First-principles data

HfSnS2Se2 (P2/m, #10), two-dimensional crystal, 1-layer slab / LDA / D(E) averaged from about 0.2 eV below to about 0.2 eV above EF: 0.199 states/eV per atom
LiAg, (110) film, about 13 Å thick, with Hf for the outermost Li / PBE / D(E) averaged from about 0.2 eV below to about 0.2 eV above EF: 0.544 states/eV per atom
Ni3Sn3Bi (Cm, #8) / r2SCAN / D(E) averaged from about 0.2 eV below to about 0.2 eV above EF: 0.425 states/eV per atom
GaAlSb2 (Cm, #8) / PBEsol / D(E) averaged from about 0.2 eV below to about 0.2 eV above EF: 0.390 states/eV per atom
LaYTe6 (Amm2, #38) / LDA / D(E) averaged from about 0.2 eV below to about 0.2 eV above EF: 0.250 states/eV per atom
Sn2Ge2H, two-dimensional crystal / PBEsol / D(E) averaged from about 0.2 eV below to about 0.2 eV above EF: 0.024 states/eV per atom
MnP-type NiSi (001) surface (Pnma, #62), 11.2 Å thin film / PBEsol / D(E) averaged from about 0.2 eV below to about 0.2 eV above EF: 0.388 states/eV per atom
δ1-MoN / LDA / D(E) averaged from about 0.2 eV below to about 0.2 eV above EF: 0.528 states/eV per atom / average Fermi velocity: 6.439 10⁵ m/s
TiSi (Cmmm), (010) surface, 12.5 Å film / r2SCAN / D(E) averaged from about 0.2 eV below to about 0.2 eV above EF: 0.619 states/eV per atom
Co2HfSi2 (I4/mmm, #139) / PBE / D(E) averaged from about 0.2 eV below to about 0.2 eV above EF: 0.529 states/eV per atom
SnPbGe2 (11-20) surface (R3m, #160), 6.7 Å thin film / PBE+D3(BJ) / D(E) averaged from about 0.2 eV below to about 0.2 eV above EF: 0.429 states/eV per atom
Ti2SiGe (010) surface (P-6m2, #187), 7.0 Å thin film / r2SCAN / D(E) averaged from about 0.2 eV below to about 0.2 eV above EF: 0.931 states/eV per atom